{"compound": "Ta3Sb", "space_group": "Pm-3n", "system": "r2SCAN structure", "method": "r²SCAN with spin–orbit coupling + Boltzmann transport with a constant mean free path", "remark": "the same calculation in r2SCAN missed its lab check", "ordinary RH at 295 K (low-field limit, negative if electron-like) [×10⁻¹⁰ m³/C]": 8.52}
{"compound": "the transition state of the gas-phase protolysis NbI5 + N2H4 → Nb(NH2NH)I4 + HI", "system": "singlet path, step 1 of 2", "method": "ωB97X-D3(BJ)", "H–I distance (bond formed in the reaction) [Å]": 2.39, "H-I Mayer bond order (bond formed by the reaction)": 0.22}
{"compound": "single N atom interacting with a perfect free-standing monolayer of 1H-WS₂", "method": "rev-vdW-DF2 on r²SCAN+rVV10 geometries", "remark": "barely checked against measurements; a lower state that displaces an atom of the sheet isn't counted", "atomic binding energy at the strongest binding site (free-atom reference, exothermic positive) [eV]": 1.50, "energy relative to ½ N2 (at its deepest site) [eV]": 3.61}
{"compound": "Ru(C₂H₄)(CO)₂⁻ + CO⁺ ion-pair channel of gas-phase Ru(C₂H₄)(CO)₃ under electron impact", "method": "ωB97M-V//ωB97X-D3(BJ)", "remark": "not checked against measurements", "thermochemical threshold at 0 K [eV]": 14.16}
{"compound": "a free-standing (100) film of 2 cation layers cut from cubic (Fm-3m) ZrO2", "system": "bare, held to its symmetry", "method": "HSE06 on r²SCAN+rVV10 geometries", "remark": "this method missed its lab check; keeps its phase only while its symmetry is held; the k-mesh can miss a band edge", "bulk-referenced ionization potential (average of the two surfaces) [eV]": 9.24}
{"compound": "holes self-trapped as a peroxide in the +2 charge state in amorphous gallium zinc oxide (Ga:Zn atomic ratio 1:2)", "system": "within a few Å of an O site at EV, initial d(O–Zn) = 1.81, 1.89, 1.89 Å", "method": "DD-PBE0", "remark": "a learned potential made the glass; not checked against measurements, and a related check on crystals missed; one site in one model", "(0/2+) charge transition level below the CBM [eV]": 2.54, "(0/2+) charge transition level above the VBM [eV]": 1.49}
{"compound": "amorphous HfO₂ with 6.7 OH per 100 Å² of surface", "system": "p-toluidine adsorbed, surface cell area 1.19 nm²", "method": "transition-state theory on optB88-vdW//r²SCAN+rVV10", "remark": "not checked against measurements; one patch of a glass that a learned potential made", "Arrhenius activation energy of molecular desorption at 250 °C [eV]": 1.45, "log10 of the molecular desorption rate constant in s⁻¹ at 150 °C": 1.5, "log10 of the molecular desorption rate constant in s⁻¹ at 250 °C": 4.8, "log10 of the molecular desorption rate constant in s⁻¹ at 350 °C": 7.0, "log10 of the molecular desorption rate constant in s⁻¹ at 450 °C": 8.6}
{"compound": "the gas-phase reaction CH3CH2OH → CH3CHOH + H", "method": "ωB97M(2)//PBE0-D3(BJ)", "remark": "not checked against measurements", "ΔrH(298 K) [kJ/mol]": 396.0}
{"compound": "H-transfer step from adsorbed NHNH to the Ir(211) surface, NHNH* → NHN* + H*", "method": "RPBE//rev-vdW-DF2", "remark": "not checked against measurements", "ΔrE for separately adsorbed species [eV]": -0.13}
{"compound": "Ca2In", "space_group": "Pnma", "system": "r2SCAN structure, axes b < a < c", "method": "LAK + Boltzmann transport with a constant mean free path", "remark": "not checked against measurements", "three-axis average of the transverse orbital MR at a field-mean free path product of 100 T nm [%]": 3.5, "three-axis average of the transverse orbital MR at a field-mean free path product of 1000 T nm [%]": 94, "relative resistivity change from orbital motion in a longitudinal magnetic field, averaged over three axes at Bℓ = 100 T nm [%]": 1.5, "relative resistivity change from orbital motion in a longitudinal magnetic field, averaged over three axes at Bℓ = 1000 T nm [%]": 24}
{"compound": "the reaction cyclo[C(C(CH)(CH2))CH(O)CHC(C)CHCH]* + O* → cyclo[C(C(C)(CH2))CH(O)CHC(C)CHCH]* + OH* on Ru(0001)", "method": "rev-vdW-DF2", "remark": "this method missed its lab check", "ETS − EIS, with the reactants adsorbed separately as the initial state [eV]": 1.54}
{"compound": "orthorhombic Hf0.5Zr0.5O2(100) on amorphous Al2O3", "system": "O atom (bonded to 2 Zr at 2.02 to 2.12 Å and 1 Hf at 2.12 Å; 2.1 Å into the orthorhombic Hf0.5Zr0.5O2 from the interface) in a stack", "method": "HSE06 ΔSCF", "remark": "atoms' shifts narrowly missed their lab check; one small model of the interface; the alloy is an ordered stand-in", "ΔEB(O 1s) relative to the average in the orthorhombic Hf₀.₅Zr₀.₅O₂ interior [eV]": -0.34}
{"compound": "Sc₅Cl₈", "space_group": "C2/m", "method": "r²SCAN+rVV10//rev-vdW-DF2", "remark": "not checked against measurements; has imaginary modes; open d shells are described poorly without a U; counts from a magnetic state of an element, which rev-vdW-DF2 finds nonmagnetic", "harmonic formation enthalpy at 298 K relative to solid Sc and gaseous Cl₂ at 1 bar [eV/atom]": -2.118}
{"compound": "H-covered Ge(001)-2×1", "system": "neutral Si atom on Ge's site, 1.28 nm² cell", "method": "r²SCAN+rVV10", "average Si–host bond length for Si in the sixth atomic layer [Å]": 2.41, "mean length of the Si atom's bonds to the host (in the ninth atomic layer) [Å]": 2.41}
{"compound": "aqueous [Ta(C3H2O4)(C3H3O4)(OH)2(H2O)]", "system": "distorted octahedral, singlet, ligand bound by 3 carboxyl O, protonated at carboxyl O; ligand, in any protonation state: malonate", "method": "ωB97M-V/SMD//B3LYP-D4 with no outer waters", "minimum WBI of the Ta–O bonds to the ligand's carboxyl donor atoms": 0.60, "highest Wiberg bond index for coordination of the ligand's carboxyl oxygen to tantalum": 0.67, "WBO(Ta–OH)": 1.06, "Ta–O(H2O) WBI": 0.30}
{"compound": "the reaction SiH2N(CH3)2* → N(CH3)2* + SiH2* on Si-terminated ZrSi2(021) (axes c < a < b)", "method": "harmonic transition-state theory on rev-vdW-DF2", "remark": "this method missed its lab check on barriers", "decadic logarithm of the forward rate coefficient in s⁻¹ at 200 °C": 7.6, "decadic logarithm of the forward rate coefficient in s⁻¹ at 300 °C": 8.3, "decadic logarithm of the forward rate coefficient in s⁻¹ at 400 °C": 8.8, "base-10 logarithm of the per-site reverse rate constant in s⁻¹ at 300 °C and unit coverages": 3.9}